Computed values

| Formula | Symmetry | Method | Result |
|---|---|---|---|
| monoclinic C<sub>4</sub>S<sub>2</sub>F<sub>12</sub>(10-4) slab | P2<sub>1</sub>/c, No. 14 | r²SCAN+rVV10 | surface energy per unit area 0.14 J/m2 |
| La2CdSe4 | Fd-3m | r²SCAN+rVV10 | formation energy -1.77 eV atom⁻¹ |